Relaxed structures from a DFT study of Ge on Si's site next to a vacancy of C in SiC (P63mc)

They can include metastable forms and reference structures, such as a clean host or a free molecule. Learned potentials proposed many of the starting structures, and made any amorphous part.

A periodic cell (C199GeSi199, charge +2), relaxed in DD-r2SCAN (15.1% exact exchange):
399
Lattice="15.3472 0 0 -7.6736 13.291 0 0 0 20.0951" pbc="T T T"
C 3.071 -0.001 1.881
C 6.14 0.001 1.883
C 9.21 0.002 1.884
C 12.279 0 1.885
C -1.533 2.66 1.884
C 1.539 2.659 1.882
C 4.607 2.66 1.881
C 7.675 2.66 1.884
C 10.743 2.66 1.885
C -3.071 5.32 1.882
C 0.003 5.321 1.882
C 3.07 5.318 1.882
C 6.139 5.318 1.883
C 9.208 5.318 1.883
C -4.604 7.976 1.883
C -1.535 7.978 1.881
C 1.537 7.978 1.881
C 4.605 7.976 1.883
C 7.674 7.975 1.883
C -6.138 10.633 1.883
C -3.069 10.634 1.882
C 0.001 10.635 1.883
C 3.071 10.635 1.884
C 6.14 10.633 1.883
C -7.672 13.289 1.882
Si 0.013 1.766 2.474
Si 3.079 1.769 2.502
Si 6.141 1.772 2.508
Si 9.205 1.771 2.507
Si 12.27 1.769 2.477
Si -1.534 4.446 2.474
Si 1.54 4.434 2.502
Si 4.606 4.431 2.508
Si 7.672 4.432 2.508
Si 10.739 4.435 2.503
Si -3.069 7.097 2.505
Si 0.001 7.1 2.502
Si 3.071 7.091 2.508
Si 6.139 7.089 2.509
Si 9.207 7.091 2.508
Si -4.602 9.749 2.508
Si 1.535 9.749 2.508
Si 4.604 9.746 2.508
Si 7.675 9.746 2.508
Si -1.534 9.751 2.508
Si -6.133 12.402 2.505
Si -3.066 12.405 2.508
Si 0 12.406 2.509
Si 3.066 12.404 2.507
Si 6.14 12.4 2.503
C 0.011 1.767 4.403
C 3.076 1.768 4.392
C 6.142 1.773 4.401
C 9.214 1.775 4.404
C 12.277 1.772 4.412
C -1.534 4.444 4.403
C 1.534 4.431 4.399
C 4.604 4.43 4.401
C 7.674 4.432 4.402
C 10.742 4.434 4.4
C -3.068 7.09 4.401
C -0.001 7.097 4.393
C 3.069 7.089 4.401
C 6.139 7.089 4.402
C 9.209 7.09 4.402
C -4.603 9.748 4.401
C 4.605 9.747 4.402
C 7.675 9.747 4.402
C -1.534 9.75 4.4
C 1.536 9.751 4.401
C -6.138 12.407 4.401
C -3.067 12.405 4.4
C 0.004 12.408 4.402
C 3.074 12.41 4.404
C 6.141 12.404 4.4
Si -1.525 2.665 4.779
Si 6.141 0.001 5.021
Si 9.209 0.001 5.022
Si 1.559 2.661 5.002
Si 4.609 2.659 5.018
Si 7.673 2.661 5.019
Si 10.733 2.671 5.012
Si 0.014 5.338 5.002
Si 3.074 5.32 5.019
Si 6.138 5.318 5.021
Si 9.201 5.322 5.019
Si 12.263 5.327 5.01
Si -4.606 7.978 5.018
Si -1.534 7.983 5.019
Si 1.538 7.98 5.018
Si 4.604 7.974 5.021
Si 7.672 7.974 5.021
Si -6.137 10.63 5.018
Si -3.067 10.635 5.021
Si 0.001 10.636 5.021
Si 3.071 10.632 5.019
Si 6.14 10.625 5.019
Si -4.597 13.289 5.019
Si 4.61 13.277 5.012
Si 7.675 13.274 5.01
C 0.005 0.009 6.9
C 6.142 0.001 6.906
C 9.214 0.004 6.908
C 12.282 0.021 6.901
C 1.556 2.616 6.875
C 4.603 2.655 6.904
C 7.678 2.656 6.905
C 10.763 2.653 6.901
C -3.059 5.318 6.9
C 3.062 5.313 6.905
C 6.136 5.316 6.906
C 9.208 5.317 6.907
C -0.026 5.357 6.875
C -4.602 7.977 6.905
C -1.539 7.986 6.904
C 1.53 7.976 6.904
C 4.602 7.973 6.906
C 7.672 7.975 6.907
C -6.136 10.635 6.905
C -3.068 10.634 6.906
C 0.001 10.636 6.906
C 3.069 10.639 6.905
C 6.139 10.633 6.907
C -4.597 13.282 6.904
Si 1.559 0.868 7.541
Si 4.609 0.883 7.538
Si 7.672 0.884 7.54
Si 10.734 0.882 7.55
Ge -0.034 3.526 7.531
Si 3.075 3.548 7.541
Si 6.137 3.547 7.539
Si 9.192 3.556 7.546
Si -1.539 6.233 7.541
Si 1.54 6.206 7.541
Si 4.602 6.202 7.538
Si 7.666 6.205 7.539
Si 10.723 6.216 7.545
Si -3.07 8.87 7.539
Si -0.001 8.868 7.538
Si 3.071 8.859 7.539
Si 6.136 8.854 7.539
Si 9.204 8.859 7.54
Si -4.597 11.515 7.539
Si -1.534 11.52 7.538
Si 1.532 11.52 7.54
Si 4.606 11.5 7.546
Si 7.675 11.496 7.545
Si 13.822 0.754 7.597
Si 12.168 3.62 7.597
C 1.536 0.883 9.424
C 4.604 0.885 9.426
C 7.672 0.886 9.427
C 10.74 0.885 9.429
C 13.81 0.887 9.433
C 3.061 3.542 9.424
C 6.136 3.544 9.426
C 9.207 3.544 9.428
C 12.277 3.543 9.433
C -1.538 6.206 9.424
C 1.528 6.198 9.424
C 4.6 6.201 9.426
C 7.671 6.202 9.426
C 10.741 6.203 9.427
C -3.071 8.862 9.426
C -0.002 8.862 9.426
C 3.067 8.859 9.426
C 6.136 8.86 9.426
C 9.206 8.86 9.426
C -4.605 11.518 9.426
C -1.535 11.519 9.426
C 1.534 11.519 9.427
C 4.603 11.519 9.428
C 7.672 11.519 9.427
C -0.019 3.534 9.477
Si 1.542 2.647 10.062
Si 10.725 2.648 10.064
Si 4.603 2.656 10.051
Si 7.666 2.656 10.053
Si 13.805 2.654 10.083
Si -3.069 5.337 10.062
Si -0.007 5.329 10.062
Si 3.067 5.316 10.052
Si 6.135 5.316 10.052
Si 9.203 5.319 10.056
Si -4.606 7.98 10.053
Si -1.536 7.984 10.053
Si 1.531 7.976 10.051
Si 4.601 7.973 10.052
Si 7.671 7.974 10.052
Si -6.135 10.63 10.053
Si -3.069 10.634 10.052
Si -0.003 10.633 10.051
Si 3.063 10.629 10.053
Si 6.138 10.628 10.056
Si -7.656 13.282 10.062
Si -4.598 13.286 10.053
Si -1.536 13.289 10.051
Si 1.525 13.286 10.055
Si 4.585 13.281 10.064
C 3.068 0 11.932
C 6.137 0 11.932
C 9.207 0 11.933
C 12.276 0 11.935
C 15.345 0 11.934
C 1.532 2.656 11.936
C 4.601 2.658 11.931
C 7.671 2.659 11.932
C 10.741 2.658 11.935
C 13.803 2.654 11.944
C -0.004 5.316 11.936
C 3.066 5.315 11.931
C 6.136 5.316 11.932
C 9.206 5.316 11.933
C 12.276 5.315 11.934
C -1.536 7.975 11.932
C 1.533 7.973 11.931
C 4.602 7.974 11.932
C 7.672 7.974 11.932
C 10.741 7.974 11.932
C -3.071 10.633 11.932
C -0.001 10.633 11.932
C 3.068 10.632 11.932
C 6.137 10.632 11.933
C 9.207 10.632 11.932
Si 0 1.77 12.57
Si 3.071 1.77 12.566
Si 6.136 1.772 12.563
Si 9.202 1.77 12.566
Si 12.27 1.768 12.574
Si -1.537 4.432 12.57
Si 1.535 4.431 12.565
Si 4.603 4.43 12.563
Si 7.67 4.431 12.564
Si 10.738 4.432 12.566
Si -3.071 7.093 12.565
Si -0.001 7.092 12.566
Si 3.068 7.088 12.563
Si 6.137 7.088 12.563
Si 9.206 7.09 12.564
Si -4.605 9.747 12.564
Si -1.536 9.748 12.564
Si 1.532 9.746 12.563
Si 4.602 9.744 12.564
Si 7.673 9.745 12.564
Si -6.137 12.402 12.565
Si -3.069 12.404 12.564
Si -0.003 12.404 12.564
Si 3.064 12.401 12.566
Si 6.137 12.401 12.566
C -0.002 1.772 14.453
C 3.068 1.772 14.451
C 6.137 1.772 14.45
C 9.207 1.772 14.451
C 12.274 1.771 14.456
C -1.537 4.43 14.453
C 1.533 4.43 14.451
C 4.603 4.43 14.45
C 7.672 4.43 14.451
C 10.742 4.43 14.451
C -3.071 7.088 14.451
C -0.001 7.089 14.451
C 3.068 7.088 14.45
C 6.138 7.089 14.45
C 9.207 7.089 14.451
C -4.605 9.747 14.451
C -1.536 9.747 14.451
C 1.534 9.746 14.45
C 4.603 9.747 14.451
C 7.672 9.747 14.451
C -6.14 12.405 14.451
C -3.07 12.405 14.451
C -0.001 12.405 14.451
C 3.068 12.405 14.451
C 6.137 12.405 14.451
Si 3.069 0 15.073
Si 6.138 0 15.072
Si 9.206 0 15.073
Si 1.535 2.658 15.073
Si 4.604 2.659 15.072
Si 7.671 2.659 15.073
Si 10.74 2.659 15.075
Si 13.81 2.658 15.075
Si 0 5.317 15.073
Si 3.069 5.317 15.072
Si 6.137 5.317 15.072
Si 9.206 5.317 15.073
Si 12.275 5.317 15.074
Si -4.606 7.975 15.072
Si -1.536 7.976 15.073
Si 1.534 7.975 15.072
Si 4.603 7.974 15.072
Si 7.672 7.974 15.072
Si -6.14 10.632 15.072
Si -3.07 10.633 15.072
Si -0.001 10.633 15.072
Si 3.068 10.632 15.073
Si 6.138 10.631 15.073
Si 4.602 13.289 15.075
Si 7.673 13.29 15.074
C -0.001 0 16.956
C 3.069 0 16.955
C 6.139 0.001 16.955
C 9.208 0 16.956
C 12.277 0 16.957
C -1.536 2.658 16.957
C 1.534 2.658 16.956
C 4.604 2.659 16.955
C 7.673 2.659 16.956
C 10.742 2.659 16.957
C -3.07 5.317 16.956
C -0.001 5.317 16.956
C 3.069 5.317 16.955
C 6.138 5.317 16.955
C 9.207 5.317 16.956
C -4.605 7.975 16.955
C -1.535 7.975 16.955
C 1.534 7.975 16.955
C 4.603 7.975 16.955
C 7.673 7.975 16.956
C -6.139 10.633 16.955
C -3.07 10.633 16.955
C 0 10.633 16.955
C 3.069 10.633 16.956
C 6.138 10.633 16.956
Si 1.535 0.886 17.581
Si 4.604 0.886 17.582
Si 7.673 0.887 17.583
Si 10.741 0.886 17.582
Si 13.812 0.885 17.58
Si 0.001 3.545 17.58
Si 3.07 3.545 17.581
Si 6.139 3.545 17.582
Si 9.206 3.545 17.582
Si 12.276 3.545 17.58
Si -1.535 6.204 17.581
Si 1.535 6.204 17.581
Si 4.604 6.203 17.582
Si 7.672 6.203 17.582
Si 10.741 6.204 17.581
Si -3.07 8.862 17.582
Si 0 8.862 17.582
Si 3.069 8.861 17.582
Si 6.138 8.86 17.582
Si 9.207 8.861 17.582
Si -4.604 11.519 17.582
Si -1.535 11.519 17.582
Si 1.534 11.519 17.583
Si 4.603 11.518 17.582
Si 7.673 11.518 17.582
C 1.535 0.886 19.473
C 4.605 0.887 19.473
C 7.674 0.887 19.474
C 10.743 0.887 19.474
C 13.813 0.886 19.474
C 0.001 3.546 19.473
C 3.071 3.545 19.473
C 6.14 3.545 19.473
C 9.208 3.545 19.474
C 12.277 3.546 19.474
C -1.535 6.204 19.473
C 1.536 6.204 19.473
C 4.605 6.203 19.473
C 7.673 6.203 19.474
C 10.742 6.204 19.474
C -3.07 8.862 19.473
C 0 8.862 19.473
C 3.07 8.862 19.473
C 6.139 8.861 19.474
C 9.208 8.861 19.474
C -4.604 11.519 19.473
C -1.535 11.52 19.473
C 1.535 11.52 19.474
C 4.604 11.519 19.474
C 7.674 11.519 19.474
Si 3.072 -0.001 20.089
Si 6.139 0 20.091
Si 9.207 0 20.091
Si 12.277 -0.001 20.086
Si -1.534 2.659 20.078
Si 1.538 2.659 20.084
Si 4.607 2.659 20.09
Si 7.673 2.659 20.091
Si 10.741 2.659 20.086
Si -3.071 5.321 20.084
Si 0.002 5.32 20.084
Si 3.071 5.318 20.09
Si 6.139 5.317 20.091
Si 9.207 5.318 20.09
Si -4.604 7.977 20.091
Si -1.535 7.978 20.089
Si 1.536 7.978 20.09
Si 4.604 7.975 20.091
Si 7.673 7.975 20.091
Si -6.138 10.633 20.091
Si -3.069 10.634 20.091
Si 0 10.634 20.091
Si 3.069 10.633 20.091
Si 6.139 10.632 20.09
Si -7.671 13.289 20.084

A periodic cell (C199GeSi199, charge +1, net moment 1 μB), relaxed in DD-r2SCAN (15.1% exact exchange):
399
Lattice="15.3472 0 0 -7.6736 13.291 0 0 0 20.0951" pbc="T T T"
Si 9.21 0.002 0
Si 12.281 0.006 0.002
Si 7.677 2.659 -0.001
Si 10.749 2.659 0.002
Si 9.211 5.319 -0.001
Si -4.602 7.977 -0.002
Si 7.676 7.977 -0.001
Si -6.136 10.634 -0.002
Si 3.072 10.637 -0.001
Si 6.141 10.635 -0.001
C 0.004 0.001 1.88
C 3.073 0 1.879
C 6.142 0.002 1.883
C 9.213 0.003 1.886
C 12.285 0.012 1.897
C -1.522 2.666 1.882
C 1.547 2.663 1.875
C 4.614 2.662 1.877
C 7.682 2.66 1.885
C 10.756 2.66 1.897
C -3.067 5.321 1.88
C 0.01 5.326 1.875
C 3.077 5.321 1.879
C 6.144 5.319 1.883
C 9.213 5.318 1.885
C -4.601 7.977 1.885
C -1.534 7.979 1.879
C 1.542 7.983 1.877
C 4.609 7.979 1.883
C 7.677 7.977 1.884
C -6.136 10.636 1.885
C -3.068 10.635 1.882
C 0.003 10.636 1.883
C 3.075 10.64 1.885
C 6.143 10.637 1.885
Si 0.018 1.773 2.484
Si 3.085 1.771 2.498
Si 6.147 1.773 2.508
Si 9.215 1.774 2.514
Si 12.298 1.784 2.518
Si -1.526 4.446 2.484
Si 1.545 4.437 2.5
Si 4.611 4.433 2.507
Si 7.678 4.432 2.511
Si 10.747 4.435 2.511
Si -3.066 7.093 2.51
Si 0.006 7.103 2.498
Si 3.074 7.094 2.507
Si 6.142 7.091 2.51
Si 9.211 7.091 2.511
Si -4.602 9.749 2.511
Si 7.676 9.749 2.511
Si -1.533 9.751 2.508
Si 1.539 9.754 2.508
Si 4.607 9.751 2.511
Si -6.134 12.407 2.51
Si -3.065 12.406 2.508
Si 0.003 12.407 2.51
Si 3.074 12.411 2.514
Si 6.144 12.407 2.511
C 0.039 1.77 4.383
C 3.094 1.767 4.384
C 6.151 1.772 4.4
C 9.225 1.774 4.407
C 1.542 4.436 4.394
C 4.61 4.432 4.399
C 7.679 4.431 4.403
C 10.749 4.432 4.405
C -1.518 4.466 4.383
C -3.066 7.086 4.406
C 0.008 7.114 4.384
C 3.073 7.094 4.399
C 6.141 7.091 4.402
C 9.21 7.089 4.404
C -4.604 9.748 4.404
C 7.674 9.749 4.404
C -1.534 9.751 4.4
C 1.54 9.758 4.4
C 4.607 9.752 4.403
C -6.14 12.41 4.406
C -3.067 12.404 4.4
C 0.004 12.408 4.402
C 3.079 12.419 4.407
C 6.143 12.411 4.405
C 12.326 1.801 4.457
Si -1.443 2.712 4.936
Si -0.001 0.004 5.019
Si 3.076 -0.001 5.018
Si 6.141 0 5.021
Si 9.21 0.001 5.025
Si 12.289 0.004 5.029
Si 1.577 2.657 4.993
Si 4.618 2.659 5.017
Si 7.681 2.659 5.022
Si 10.751 2.668 5.029
Si -3.067 5.315 5.019
Si 3.078 5.322 5.016
Si 6.143 5.319 5.021
Si 9.209 5.318 5.023
Si 0.019 5.355 4.993
Si -4.603 7.974 5.022
Si -1.533 7.982 5.018
Si 1.542 7.987 5.017
Si 4.607 7.978 5.021
Si 7.674 7.976 5.022
Si -6.139 10.635 5.022
Si -3.069 10.634 5.022
Si 0.001 10.636 5.021
Si 3.074 10.64 5.022
Si 6.14 10.634 5.023
C 15.312 0.05 6.909
C 1.592 2.619 6.862
C 10.725 2.64 6.912
C 4.609 2.656 6.902
C 7.67 2.653 6.907
C 3.07 5.317 6.901
C 6.139 5.316 6.907
C 9.208 5.311 6.909
C 12.302 5.262 6.909
C -0.006 5.386 6.862
C -1.544 7.977 6.903
C 1.535 7.981 6.902
C 4.604 7.976 6.907
C 7.672 7.975 6.907
C 10.746 7.964 6.907
C -3.075 10.63 6.906
C -0.006 10.63 6.906
C 3.063 10.633 6.907
C 6.133 10.637 6.909
C 9.2 10.642 6.907
C -4.607 13.283 6.903
C -1.541 13.288 6.906
C 1.522 13.284 6.91
C 4.578 13.285 6.912
Ge -0.048 3.517 7.408
Si 1.541 0.878 7.533
Si 4.6 0.884 7.535
Si 7.663 0.881 7.539
Si 10.715 0.871 7.549
Si 3.08 3.549 7.532
Si 6.137 3.545 7.537
Si 9.189 3.546 7.547
Si -1.539 6.213 7.533
Si 1.543 6.21 7.532
Si 4.605 6.204 7.535
Si 7.671 6.203 7.538
Si 10.74 6.186 7.544
Si -3.073 8.862 7.537
Si -0.005 8.86 7.535
Si 3.069 8.86 7.537
Si 6.137 8.859 7.538
Si 9.203 8.858 7.539
Si -4.605 11.516 7.537
Si -1.541 11.516 7.536
Si 1.524 11.513 7.539
Si 4.595 11.503 7.547
Si 7.657 11.526 7.544
Si 13.742 0.841 7.611
Si 12.202 3.507 7.61
C 1.527 0.88 9.419
C 4.597 0.884 9.424
C 7.665 0.883 9.428
C 10.731 0.88 9.434
C -0.041 3.521 9.418
C 3.057 3.541 9.418
C 6.13 3.543 9.426
C 9.198 3.54 9.432
C -1.544 6.2 9.419
C 1.525 6.194 9.418
C 4.598 6.2 9.424
C 7.67 6.2 9.427
C 10.739 6.197 9.428
C -3.075 8.858 9.425
C -0.006 8.857 9.424
C 3.063 8.855 9.426
C 6.134 8.859 9.427
C 9.204 8.859 9.426
C -4.609 11.517 9.425
C -1.541 11.516 9.426
C 1.527 11.514 9.428
C 4.595 11.513 9.432
C 7.666 11.519 9.428
C 13.795 0.873 9.461
C 12.258 3.537 9.461
Si 1.522 2.65 10.033
Si 4.595 2.655 10.046
Si -0.014 5.311 10.033
Si 3.062 5.313 10.045
Si 6.133 5.315 10.049
Si -1.54 7.974 10.047
Si 1.527 7.969 10.046
Si 4.599 7.971 10.049
Si 10.739 7.974 10.049
Si -3.074 10.631 10.049
Si -0.008 10.629 10.049
Si 9.205 10.63 10.049
Si -4.608 13.287 10.048
Si -1.543 13.287 10.049
Si 10.717 2.645 10.07
Si 13.795 2.649 10.074
Si 7.661 2.654 10.053
Si 9.201 5.314 10.054
Si 12.271 5.324 10.06
Si 7.669 7.973 10.05
Si 3.059 10.625 10.053
Si 6.132 10.628 10.054
Si 1.52 13.283 10.055
Si 4.579 13.276 10.07
Si 7.676 13.283 10.06
C 1.524 2.657 11.92
C 4.597 2.657 11.928
C 7.666 2.656 11.934
C 10.733 2.653 11.943
C 13.803 2.653 11.944
C -0.007 5.309 11.92
C 3.064 5.314 11.927
C 6.134 5.315 11.931
C 9.203 5.314 11.934
C 12.273 5.315 11.936
C -1.54 7.971 11.929
C 1.529 7.97 11.928
C 4.6 7.972 11.931
C 7.669 7.973 11.932
C 10.738 7.972 11.931
C -3.075 10.631 11.931
C -0.006 10.629 11.931
C 3.063 10.629 11.934
C 6.134 10.631 11.934
C 9.203 10.631 11.931
C -4.61 13.289 11.929
C -1.541 13.289 11.931
C 1.527 13.287 11.936
C 4.594 13.286 11.943
C 7.669 13.289 11.936
Si -0.004 1.77 12.565
Si 3.063 1.771 12.556
Si 6.131 1.77 12.561
Si 9.197 1.767 12.569
Si 12.268 1.767 12.573
Si -1.539 4.429 12.565
Si 1.529 4.428 12.555
Si 4.599 4.429 12.559
Si 7.667 4.428 12.563
Si 10.736 4.429 12.566
Si -3.074 7.089 12.563
Si -0.005 7.084 12.556
Si 3.065 7.086 12.559
Si 6.135 7.087 12.561
Si 9.204 7.087 12.563
Si -4.609 9.745 12.561
Si -1.54 9.744 12.561
Si 1.528 9.742 12.561
Si 4.599 9.744 12.563
Si 7.67 9.744 12.563
Si -6.142 12.402 12.563
Si -3.075 12.403 12.561
Si -0.008 12.401 12.563
Si 3.059 12.399 12.569
Si 6.134 12.401 12.566
C 3.065 1.772 14.446
C 6.135 1.771 14.45
C 1.531 4.429 14.445
C 4.601 4.43 14.448
C -0.003 7.086 14.446
C 3.067 7.088 14.448
C 6.136 7.088 14.45
C -4.607 9.746 14.449
C -1.538 9.745 14.449
C 1.531 9.745 14.45
C -3.073 12.404 14.449
C -0.003 1.771 14.451
C 9.204 1.77 14.455
C 12.273 1.77 14.457
C -1.538 4.43 14.451
C 7.671 4.429 14.451
C 10.74 4.429 14.453
C -3.073 7.088 14.451
C 9.206 7.087 14.451
C 4.601 9.746 14.451
C 7.671 9.746 14.451
C -6.142 12.404 14.451
C -0.004 12.403 14.452
C 3.065 12.403 14.455
C 6.136 12.404 14.453
Si 3.067 0 15.07
Si 6.135 -0.001 15.072
Si 15.345 -0.001 15.073
Si 1.533 2.658 15.069
Si 4.601 2.658 15.069
Si 7.67 2.658 15.074
Si 10.739 2.657 15.076
Si 13.81 2.658 15.073
Si -0.001 5.316 15.069
Si 3.067 5.316 15.068
Si 6.136 5.316 15.071
Si 9.205 5.316 15.073
Si 12.275 5.316 15.073
Si -1.537 7.974 15.07
Si 1.532 7.973 15.069
Si 4.602 7.974 15.071
Si 7.671 7.974 15.072
Si 10.74 7.974 15.072
Si -3.072 10.632 15.07
Si -0.003 10.631 15.072
Si 3.066 10.631 15.074
Si 6.136 10.631 15.073
Si 9.206 10.632 15.072
Si 1.53 13.289 15.075
Si 4.6 13.289 15.076
C 0 0 16.956
C 3.069 0.001 16.953
C 6.139 0 16.955
C 9.208 0 16.959
C 12.277 0.001 16.959
C -1.535 2.659 16.956
C 1.535 2.659 16.953
C 4.604 2.659 16.953
C 7.674 2.659 16.957
C 10.742 2.658 16.959
C -3.07 5.317 16.956
C 0 5.317 16.953
C 3.07 5.317 16.952
C 6.139 5.317 16.954
C 9.208 5.316 16.957
C -4.605 7.975 16.955
C -1.535 7.975 16.953
C 1.535 7.976 16.953
C 4.604 7.975 16.954
C 7.673 7.975 16.956
C -6.139 10.633 16.955
C -3.07 10.633 16.954
C 0 10.633 16.955
C 3.069 10.634 16.957
C 6.138 10.634 16.957
Si 1.536 0.887 17.58
Si 4.604 0.887 17.581
Si 7.673 0.887 17.584
Si 10.743 0.887 17.586
Si 13.812 0.886 17.583
Si 0.001 3.546 17.58
Si 3.071 3.546 17.579
Si 6.14 3.545 17.582
Si 9.209 3.545 17.586
Si 12.277 3.545 17.583
Si -1.534 6.204 17.58
Si 1.536 6.204 17.579
Si 4.605 6.204 17.581
Si 7.673 6.203 17.583
Si 10.742 6.204 17.583
Si -3.07 8.862 17.581
Si 0 8.862 17.581
Si 3.07 8.862 17.582
Si 6.139 8.861 17.583
Si 9.208 8.861 17.583
Si -4.604 11.519 17.581
Si -1.535 11.519 17.582
Si 1.534 11.519 17.584
Si 4.604 11.52 17.586
Si 7.674 11.519 17.583
C 1.537 0.888 19.471
C 4.606 0.888 19.472
C 7.676 0.888 19.475
C 10.746 0.888 19.479
C 13.815 0.889 19.475
C 0.005 3.548 19.471
C 3.075 3.548 19.469
C 6.144 3.546 19.472
C 9.214 3.545 19.479
C 12.281 3.546 19.475
C -1.532 6.205 19.471
C 1.54 6.207 19.469
C 4.608 6.205 19.472
C 7.677 6.204 19.474
C 10.744 6.205 19.473
C -3.069 8.863 19.472
C 0.002 8.863 19.472
C 3.073 8.865 19.472
C 6.141 8.863 19.474
C 9.21 8.862 19.474
C -4.603 11.52 19.472
C -1.534 11.52 19.473
C 1.537 11.521 19.475
C 4.607 11.524 19.479
C 7.676 11.52 19.473
Si 0.004 0 20.088
Si 3.072 0 20.089
Si 6.141 0.001 20.092
Si -1.53 2.662 20.086
Si 1.542 2.661 20.084
Si 4.61 2.661 20.089
Si -3.068 5.321 20.088
Si 0.006 5.322 20.084
Si 3.074 5.32 20.089
Si 6.142 5.319 20.092
Si -1.534 7.978 20.089
Si 1.539 7.98 20.089
Si 4.607 7.978 20.092
Si -3.068 10.634 20.092
Si 0.001 10.635 20.092
